We ran ωB97M-V//r2SCAN+rVV10 on AlMe2(OiPr) adsorbed on hydroxylated anatase TiO2(001), with 4.7 terminal OH per nm² (adsorbed without dissociation, 0.78/nm²) (remark: not checked against measurements; the real surface's reconstruction is left out; counts from the monomer, though the vapour can be largely dimers) and found that its adsorption energy (negative if bound) is -2.39 eV.